First-principles data

* monoclinic C₂N₂Ti₃V [C2/m], (010) slab, slab thickness = 6.0 Å: r²SCAN+D3(BJ) electron work function 3.71 eV
* tetragonal AgAl₃Mn₂ [P4/mmm]: PBEsol lowest zone-center optical phonon frequency (negative if imaginary) 70.32 cm-1
* orthorhombic S₂TeZn₃ [Imm2], neutral Te-on-S antisite defect (TeS), 30-atom supercell, elemental reference states: r2SCAN defect formation energy 1.05 eV
* tetragonal Al₄Cu [I4/mmm]: PBEsol cell volume per atom 14.9 Å^3/atom